TASK run on interstitial In atom in the vicinity of the a-HfO2/a-InGaZn4O7 interface, 6.0 Å into the amorphous HfO2 from interface 1, bonded to 6 O at charge +3, bonded to 1 Hf + 3 O at charge +1 (remark: one site in one model; one charge is only metastable; not converged with the cell's size; the same calculation in HSE06 missed its lab check) finished: (+3/+2) charge transition level above the VBM of amorphous InGaZn4O7 = 3.53 eV, (+2/+1) charge transition level above the VBM of amorphous InGaZn4O7 = 2.58 eV